SSe₂Sn₂ in Immm, no. 71 / r²SCAN+rVV10 / unscreened Drude plasma energy 3.58 eV / lowest of the three principal unscreened plasma energies 2.70 eV / position of the lowest plasmon resonance 1.46 eV / extent of the optically clear region above the plasmon energy 0.00 eV / solar absorptance of an opaque sample 55 % / luminous transmittance of a 10 nm thick film 30 %
Bi₄LaTh₃ in Cmmm, no. 65 / r²SCAN+rVV10 / ⟨ε_2^inter⟩ (800–2500 nm) 2.9